Computed values

tetragonal BeZn$_{3}$Se$_{4}$ [P$\bar{4}$m2] by DD-RSH-CAM → calculated smallest direct gap 3.433 eV
AgGaTe2O8 [C2/m] by r²SCAN → calculated band gap 0.59 eV
W2Mo2Te3S3Se2 [Pm] by HSE06 → calculated band gap 1.21 eV
cubic SrAlF$_{6}$ [Fm$\bar{3}$m], +1.2% biaxial strain in the (001) plane by PET-MAD-S 1.6 (machine-learned potential) → energy relative to the unstrained cell 2.198 meV/atom, mean in-plane stress, positive in tension 1.571 GPa
Sc4SiSe3 [I4/mmm] by HSE06 → calculated band gap 0.00 eV
triclinic ordered InPSTe$_{2.5}$Se$_{0.5}$ [P1], +1% uniaxial strain along [010] by r²SCAN+D3(BJ) (remark: doubtful) → mean electronic relative permittivity 8.142, long-wavelength refractive index (mean over directions) 2.853
NbZn2Ga [P4/mmm], -0.75% uniaxial strain along [100] by PET-OMat-S (machine-learned potential) (remark: without LO-TO splitting) → highest zone-center phonon frequency 240 cm⁻¹
monoclinic AgCuBi [C2/m] by r²SCAN+SOC → density of states within about 0.2 eV of the Fermi level 0.394 states/eV per atom
tetragonal ordered Sr$_{0.5}$Ca$_{0.5}$Te [P4/mmm] by r²SCAN-L → volume 34.8 Å³ per atom
orthorhombic ordered In$_{0.25}$Al$_{0.75}$P$_{0.5}$As$_{0.5}$ [Amm2], +3.6% uniaxial strain along [100], other dimensions held by GFN1-xTB (tight binding) → energy relative to the unstrained cell 9.272 meV/atom, uniaxial stress, positive in tension 3.540 GPa
monoclinic Cu$_{2}$HgGeTe$_{3}$Se [Cm] by PET-MAD-S 1.6 (machine-learned potential) → formation energy -0.18 eV per atom
cubic MgMo$_{2}$O$_{4}$ [Fd$\bar{3}$m] by WC → density of states within about 0.4 eV of the Fermi level 0.482 states/eV per atom
triclinic Cd$_{6}$S$_{2}$Te$_{3}$Se [P1] by HSE06 → formation energy -0.65 eV per atom
cubic Na$_{2}$LiRhH$_{6}$ [Fm$\bar{3}$m] by LDA → shear modulus (Hill average) 36.84 GPa, Young's modulus (Hill average) 87.51 GPa, elastic constant C11 91.50 GPa, elastic constant C12 24.27 GPa, elastic constant C44 39.17 GPa, Poisson's ratio (Hill average) 0.188
orthorhombic B$_{4}$P$_{3}$N [Imm2], +2% biaxial strain in the (010) plane by GFN1-xTB (tight binding) → volume 14.6 Å³ per atom
trigonal W$_{2}$CuCS$_{2}$ [P3m1] by r²SCAN → density 9.823 g/cm³, mean distance to the nearest neighbour 2.198 Å, lattice constant a 3.382 Å, lattice constant c 8.656 Å, mean distance from the W site to its first shell of neighbours 2.284 Å